DFT results

* fluorinated (0001)-oriented alpha-phase Al2O3, fluorine areal density 10.2×10¹⁴ cm⁻², reaction Al(NMe2)3* → Al vacancy + Al(NMe2)3(g) at a top Al atom (originally bonded to 3 F and 3 O), with surface reconstruction, 1.37 nm² surface cell: r2SCAN+rVV10 (remark: not checked against measurements; a state may be metastable; the starting site has a lower form; the surface has many rebuilt forms, and lower ones may exist) desorption energy of the volatile etch product 5.89 eV
* fluorinated β-Ga2O3(010), with 11.6 F per nm², reaction Ga(tfac)* + 2 F* → Ga vacancy + GaF2(tfac)(g) (tfac = trifluoroacetylacetonate) at a top Ga atom (originally bonded to 3 F and 2 O), 1.37 nm² cell: RPBE//r2SCAN+rVV10 (remark: not checked against measurements; a state may be metastable; the surface is metastable, as it has a lower form) desorption energy of the volatile etch product 1.33 eV
* chlorinated monoclinic HfO2(-111), with 9.2 Cl per nm², reaction Hf(CH3)* + 3 Cl* → Hf vacancy + HfCl3(CH3)(g) at a top Hf atom (originally bonded to 4 O and 3 Cl), 1.31 nm² cell: ωB97M-V//r2SCAN+rVV10 (remark: not checked against measurements; includes the strain of a crowded layer; may include a rearrangement of the surface) desorption energy of the volatile etch product 1.80 eV
* HfF4 (100), reaction Hf(NMe2)4* → Hf vacancy + Hf(NMe2)4(g) at a top Hf atom (originally bonded to 6 F), 1.52 nm² slab cell: rev-vdW-DF2//r2SCAN+rVV10 (remark: not checked against measurements) desorption energy of the volatile etch product 2.89 eV
* α-AlF3(01-12) at its fivefold-coordinated site, reaction Al(CO)* + 3 F* → Al vacancy + AlF3(CO)(g) at a top Al atom (originally bonded to 5 F), 1.92 nm² slab cell: r2SCAN+rVV10 (remark: not checked against measurements) desorption energy of the volatile etch product 5.96 eV
* HfF4(100), reaction Hf(CH3COO)2* + 2 F* → Hf vacancy + HfF2(CH3COO)2(g) at a top Hf atom (originally bonded to 6 F), 1.52 nm² cell: HSE06-D3(BJ)//r2SCAN+rVV10 (remark: not checked against measurements) desorption energy of the volatile etch product 4.61 eV
* NiCl2 (10-14), reaction Ni(SCH3)2* → Ni vacancy + Ni(SCH3)2(g) at a top Ni atom (originally bonded to 5 Cl), 1.44 nm² slab cell: HSE06-D3(BJ)//r2SCAN+rVV10 (remark: not checked against measurements; another spin state is close in energy) desorption energy of the volatile etch product 4.03 eV
* InF3(01-12), reaction In(PMe3)* + 3 F* → In vacancy + InF3(PMe3)(g) at a top In atom (originally bonded to 6 F), 1.17 nm² cell: HSE06-D3(BJ)//r2SCAN+rVV10 (remark: not checked against measurements) desorption energy of the volatile etch product 4.81 eV
* fluorinated wz-ZnO(10-10), 11.9 F nm⁻², reaction Zn(OH)2* → Zn vacancy + Zn(OH)2(g) at a top Zn atom (originally bonded to 4 F and 1 O), 1.34 nm² slab cell: r2SCAN+rVV10 (remark: not checked against measurements; the surface is metastable, as it has a lower form) desorption energy of the volatile etch product 3.27 eV
* AlOF in amorphous form, reaction Al(PMe3)* + 3 F* → Al vacancy + AlF3(PMe3)(g) at a top Al atom (originally bonded to 4 F and 2 O), with surface reconstruction, 1.39 nm² surface cell: RPBE//r2SCAN+rVV10 (remark: not checked against measurements; a state may be metastable; one site of one small amorphous model) desorption energy of the volatile etch product 1.64 eV
* amorphous GaF3, reaction Ga* + 3 F* → Ga vacancy + GaF3(g) at a top Ga atom (originally bonded to 5 F), 1.39 nm² cell: RPBE//r2SCAN+rVV10 (remark: not checked against measurements; one site of one small amorphous model) desorption energy of the volatile etch product 1.69 eV
* fluorine-terminated bixbyite-type Y2O3(111) with a F surface density of 3.1 nm⁻², reaction Y(hfac)3* → Y vacancy + Y(hfac)3(g) at a top Y atom (originally bonded to 3 O and 3 F), 1.94 nm² slab cell: rev-vdW-DF2//r2SCAN+rVV10 (remark: not checked against measurements; a state may be metastable) desorption energy of the volatile etch product 4.99 eV
* fluorine-terminated bixbyite-type In2O3(111) with a F surface density of 3.4 nm⁻², reaction InH* + 2 F* → In vacancy + InHF2(g) at a top In atom (originally bonded to 3 O and 3 F), 1.78 nm² slab cell: HSE06-D3(BJ)//r2SCAN+rVV10 (remark: not checked against measurements; a state may be metastable) desorption energy of the volatile etch product 4.70 eV
* fluorinated m-ZrO2(-111), F areal density 18.0 × 10¹⁴ cm⁻², reaction ZrH2* + 2 F* → Zr vacancy + ZrH2F2(g) at a top Zr atom (originally bonded to already come out onto the surface, 6.4 Å from its site, and has 6 F), with surface reconstruction, 1.33 nm² surface cell: r2SCAN+rVV10 (remark: not checked against measurements; includes a rearrangement of the surface; the surface has many rebuilt forms, and lower ones may exist; the surface is metastable, as it has a lower form) desorption energy of the volatile etch product 3.19 eV